First-principles data

Au2InZn3 (P-4m2), on the lattice of Au2InAl3 by r2SCAN -> density of states within about 0.2 eV of the Fermi energy 0.327 states/eV per atom, polarization-averaged intraband plasma energy 8.151 eV, intraband plasma frequency ω_p (E ∥ ab) 8.206 eV, intraband plasma energy for polarisation parallel to the c axis 8.040 eV, direction-averaged ρλ 9.149 10⁻¹⁶ Ω m², resistivity–mean free path product in the basal plane 8.995 10⁻¹⁶ Ω m²
tetragonal NbF4 (niobium tetrafluoride) (I4/mmm), -1% [100] uniaxial strain by r2SCAN+rVV10+SOC -> density of states within about 0.2 eV of the Fermi energy 0.474 states/eV per atom, strain energy 1.393 meV/atom, uniaxial stress (tension positive) -3.299 GPa
cubic Nb1 Ti1 V1 W1 (F-43m), at 6 GPa by r2SCAN -> density of states within about 0.2 eV of the Fermi energy 1.554 states/eV per atom, avg. Fermi velocity v_F 3.993 10⁵ m/s
rhombohedral Nb2 W5 (R-3m), under biaxial strain of +1% in the (0001) plane by HSE06 -> density of states within about 0.2 eV of the Fermi energy 0.350 states/eV per atom, strain energy 3.666 meV/atom
cubic Cu3 Pt1 (Pm-3m) by rMS-RPBEl -> density of states within about 0.2 eV of the Fermi energy 0.521 states/eV per atom, avg. Fermi velocity v_F 4.749 10⁵ m/s
Sc2NiAs (Amm2) by HSE06 -> density of states within about 0.2 eV of the Fermi energy 0.366 states/eV per atom, avg. Fermi velocity v_F 4.122 10⁵ m/s
orthorhombic Al4 As1 N3 (Pmm2) by HSE06 -> density of states within about 0.2 eV of the Fermi energy 0.088 states/eV per atom
YCo2Ge2 (I4/mmm), -1.5% biaxial strain in the (001) plane by HSE06 -> density of states within about 0.2 eV of the Fermi energy 0.241 states/eV per atom, strain energy 6.096 meV/atom, direction-averaged in-plane stress σ_ip (positive for tension) -4.184 GPa
MgCuPdAu (Pmmm), on the lattice of MgPtPdAu by rMS-RPBEl -> density of states within about 0.2 eV of the Fermi energy 0.239 states/eV per atom, avg. Fermi velocity v_F 8.150 10⁵ m/s
In3AuSb4 (I-42m) by r2SCAN -> density of states within about 0.2 eV of the Fermi energy 0.504 states/eV per atom
Mg4IrCu (I422), at 10 GPa by vdW-DF-cx -> density of states within about 0.2 eV of the Fermi energy 0.209 states/eV per atom
tetragonal In (indium) (I4/mmm), +1% [001] uniaxial strain by HISS -> density of states within about 0.2 eV of the Fermi energy 0.356 states/eV per atom, avg. Fermi velocity v_F 18.31 10⁵ m/s